Simulation summary

HSE06 hybrid DFT run on LiCa2AgCl6 (R3), +2% biaxial strain in the (0001) plane, other dimensions held finished: mean electron mass = 0.49 electron masses